DFT results

Q: What does r2SCAN meta-GGA give for ZrTi2Pd3Zn6 [Imm2]?
A: The E_form is -0.44 eV/atom.

Q: What does r2SCAN meta-GGA give for InO [I4/mmm]?
A: The E_form is -1.57 eV/atom.

Task: estimate the AM05 result for CdZn3Ge2O8 [R-3m] (remark: doubtful: it includes the strain energy of another functional's geometry).
Answer: E_form -1.40 eV/atom

Q: What does r2SCAN-L give for β-MgAgSb (remark: doubtful: it includes the strain energy of another functional's geometry)?
A: The E_form is -0.20 eV/atom.

Task: estimate the PET-OMAD-S (machine-learned potential) result for Ti4CSb2N [P-3m1].
Answer: E_form -1.01 eV/atom

Task: estimate the r2SCAN meta-GGA result for W2IrRh [I4/mmm].
Answer: E_form -0.23 eV/atom

Task: estimate the r2SCAN+rVV10+SOC result for Au3Cu [Pmm2].
Answer: E_form 0.01 eV/atom
As measured, Au3Cu (phase not stated) has a formation enthalpy of -16.1 kJ/mol (298 K).

Q: What does PET-OMat-S (machine-learned potential) give for Pd2AuCu [P4/mmm]?
A: The E_form is -0.10 eV/atom.

Q: What does HSE06 hybrid DFT give for C15 NbCo2 [Fd-3m]?
A: The E_form is 0.41 eV/atom.
As measured, NbCo2 (Fd-3m) has a formation enthalpy of -13.7 kcal/mol (298 K).

Task: estimate the TPSS result for KAg2AlF6 [Fm-3m] (remark: doubtful: it includes the strain energy of another functional's geometry).
Answer: E_form -2.25 eV/atom

Task: estimate the optB88-vdW result for Cu2HgGeS2Te2 [C2].
Answer: E_form -0.26 eV/atom

Task: estimate the SG4 result for MgSrCu2 [P63/mmc].
Answer: E_form -0.01 eV/atom

Q: What does PET-OMat-S (machine-learned potential) give for SnGe7 [I-42m]?
A: The E_form is 0.02 eV/atom.

Task: estimate the DFT (PBEsol) result for MgHg3Te4 [P3m1].
Answer: E_form -0.31 eV/atom

Q: What does DFT-LDA give for InGa3P2Sb2 [R3m]?
A: The E_form is -0.15 eV/atom.

Task: estimate the PET-OMat-S (machine-learned potential) result for Y4Hf3ZrP4 [C2/m].
Answer: E_form -1.03 eV/atom

Q: What does DFT (PBEsol) give for Tl2Ga2AlSb5 [R3m]?
A: The E_form is 0.03 eV/atom.

Task: estimate the GAM result for Ba2Sr2Ca4Si3Ge [I4mm].
Answer: E_form 0.01 eV/atom

Q: What does BEEF-vdW give for MgSiP2 [Cm]?
A: The E_form is -0.39 eV/atom.

Task: estimate the N12 result for TiPt4Al3 [P4/mmm].
Answer: E_form -0.91 eV/atom

Q: What does HSE06 hybrid DFT give for In4AuSbAs4 [Imm2]?
A: The E_form is -0.17 eV/atom.

Task: estimate the DFT-LDA result for Ca2CdAsSb [Cmc21].
Answer: E_form -0.93 eV/atom

Q: What does TPSS give for ZrNbAlC [P63mc]?
A: The E_form is -0.69 eV/atom.

Q: What does rev-vdW-DF2 give for Ca2AgSn [Fm-3m]?
A: The E_form is -0.58 eV/atom.

Task: estimate the rSCAN result for Pd6GeSi2 [P-6].
Answer: E_form -0.64 eV/atom

Task: estimate the HSE06 hybrid DFT result for YBiO2S [P3m1].
Answer: E_form -2.14 eV/atom

Task: estimate the DFT (PBEsol) result for CaPbCdO2ICl [Cm].
Answer: E_form -1.62 eV/atom

Task: estimate the r2SCAN+rVV10 result for Ca3MgPBiI2 [Pm].
Answer: E_form -1.41 eV/atom

Task: estimate the DFT (PBEsol) result for Al2SiTe [I-42d].
Answer: E_form -0.09 eV/atom

Task: estimate the optB88-vdW result for InGa2AlSb4 [P-42m].
Answer: E_form -0.16 eV/atom

Q: What does MACE-MPA-0 (machine-learned potential) give for Zr4PtAg [P4/mmm]?
A: The E_form is -0.41 eV/atom.

Q: What does PET-OMAD-S (machine-learned potential) give for Ta3W4Ru [Pmm2]?
A: The E_form is 0.09 eV/atom.